DFT results

Task: estimate the HSE06+D3(BJ) result for a tin dopant on a bismuth site (Sn(Bi)) in BiPt2Se3 (R-3m, rhombohedral) (1 in 4).
Answer: average DOS within approximately ±0.4 eV of the Fermi level 0.335 states/eV per atom

Task: estimate the BEEF-vdW result for a neutral magnesium vacancy defect (Vac(Mg)) in CaInMg (P31m, trigonal) (27-atom cell).
Answer: average DOS within approximately ±0.4 eV of the Fermi level 0.637 states/eV per atom

Task: estimate the HSEsol result for Fe4Si2Tm (P42/mnm, tetragonal).
Answer: average DOS within approximately ±0.4 eV of the Fermi level 0.388 states/eV per atom, spin polarization near the Fermi level -19.52 % and maximum atom-resolved spin moment 2.733 μ_B

Task: estimate the r2SCAN+SOC result for an arsenic dopant on a tin site (As(Sn)) (site 4 of 6) in AuCuInSn3 (P3m1, trigonal) (1 in 18).
Answer: average DOS within approximately ±0.4 eV of the Fermi level 0.380 states/eV per atom

Task: estimate the DFT-LDA result for Bi substituting for Sc in Sc2SbSe (R-3m) (1 in 14).
Answer: average DOS within approximately ±0.4 eV of the Fermi level 0.514 states/eV per atom

Task: estimate the DFT-LDA result for a neutral gold-on-indium antisite defect (Au(In)) in Au2InZn2 (P4/mbm, tetragonal) (30-atom cell).
Answer: average DOS within approximately ±0.4 eV of the Fermi level 0.283 states/eV per atom

Task: estimate the DFT (PBEsol) result for Ge6Ni6Ti (P6/mmm, hexagonal).
Answer: average DOS within approximately ±0.4 eV of the Fermi level 0.637 states/eV per atom, spin polarization near the Fermi level -0.81 %, Hill shear modulus 77.82 GPa, E_Hill 202.8 GPa, elastic stiffness constant C11 251.5 GPa and elastic stiffness constant C12 117.2 GPa

Task: estimate the r2SCAN meta-GGA result for CuGaMg4 (C2/c, monoclinic).
Answer: average DOS within approximately ±0.4 eV of the Fermi level 0.350 states/eV per atom

Q: What does HSE06 hybrid DFT give for a neutral Ca-on-Pd antisite in Ca2PdIn (P4/mmm) (32-atom cell)?
A: The average DOS within approximately ±0.4 eV of the Fermi level is 0.467 states/eV per atom.

Task: estimate the DFT (PBEsol) result for Al3Cu (P-3m1, trigonal).
Answer: average DOS within approximately ±0.4 eV of the Fermi level 0.365 states/eV per atom

Q: What does r2SCAN meta-GGA give for Au2Pd3Sr (P6/mmm, hexagonal)?
A: The average DOS within approximately ±0.4 eV of the Fermi level is 0.532 states/eV per atom.

Q: What does mBEEF give for a zirconium dopant on an yttrium site (Zr(Y)) in Ir4SrY (F-43m, cubic) (1 in 4)?
A: The average DOS within approximately ±0.4 eV of the Fermi level is 0.750 states/eV per atom.

Q: What does r2SCAN meta-GGA give for a phosphorus dopant on a nitrogen site (P(N)) in AsNV3 (Cmcm, orthorhombic) (1 in 6)?
A: The average DOS within approximately ±0.4 eV of the Fermi level is 0.831 states/eV per atom.

Task: estimate the SOGGA11 result for W substituting for Mo (site 2 of 2) in ZrMo3S8 (P-6m2) (1 in 9).
Answer: average DOS within approximately ±0.4 eV of the Fermi level 0.138 states/eV per atom

Task: estimate the DFT (PBEsol) result for TaCo5Cu2 (I4/mmm) (remark: doubtful: it relaxed to a cell whose proportions differ from the given one's by over 8%).
Answer: average DOS within approximately ±0.4 eV of the Fermi level 1.267 states/eV per atom, spin polarization near the Fermi level -46.42 % and maximum atom-resolved spin moment 1.103 μ_B

Task: estimate the r2SCAN-L result for Hf4Se10Ta (P-3m1, trigonal).
Answer: average DOS within approximately ±0.4 eV of the Fermi level 0.224 states/eV per atom